{"formula": "Mo2PtCu intermetallic", "sg": "Pmm2, No. 25", "xc": "rSCAN", "calculated band gap [eV]": 0.00}